Computed values

Compound & Symmetry & System & Theory & Remark & Result \\
\hline
Ta & #229 & relaxed [111] tensile loading at a fixed hydrostatic pressure of 8 GPa, with the pressurized crystal as the stress and strain reference & DFT (PBEsol) & past the first instability in r2SCAN & Cauchy stress at 22.5% tensile strain 28.4 GPa; Cauchy stress at 25% tensile strain 30.5 GPa; Cauchy stress at 27.5% tensile strain 32.4 GPa; Cauchy stress at 30% tensile strain 33.8 GPa; Cauchy stress at 32.5% tensile strain 34.5 GPa; Cauchy stress at 35% tensile strain 34.8 GPa \\
AlN & #186 & ordered substitutional alloy with B occupying 1/6 of the Al sites, B4 parent lattice, cell formula Al5BN6, cell symmetry P31m, total charge 0, tensile axis [0001], uniaxial stress conditions & DFT (PBEsol) & - & Cauchy stress at 10% tensile strain 30.7 GPa; Cauchy stress at 10.3% tensile strain 29.7 GPa; Cauchy stress at 10.6% tensile strain 28.1 GPa; Cauchy stress at 11.2% tensile strain 20.9 GPa; Cauchy stress at 12.5% tensile strain 20.5 GPa \\
Si & #227 & uniaxial strain ⊥ (100), zero transverse strain & RPBE & - & Cauchy stress at 18% tensile strain 21.1 GPa; Cauchy stress at 21% tensile strain 23.1 GPa; Cauchy stress at 24% tensile strain 24.4 GPa; Cauchy stress at 27% tensile strain 25.3 GPa; Cauchy stress at 30% tensile strain 25.6 GPa; Cauchy stress at 33% tensile strain 25.5 GPa \\
Ir & Fm-3m & in uniaxial strain normal to (111), lateral lattice held & r2SCAN meta-GGA & - & Cauchy stress at 1.2% tensile strain 8.50 GPa; Cauchy stress at 3% tensile strain 19.5 GPa; Cauchy stress at 6% tensile strain 33.9 GPa \\